Calculated properties

When Ca3Sn2O7 (Ruddlesden-Popper) (at zero stress) is calculated with DFT-LDA (remark: not checked against measurements), the energy relative to 2 perovskite CaSnO3 + 1 rock-salt CaO is 149.7 meV per formula unit.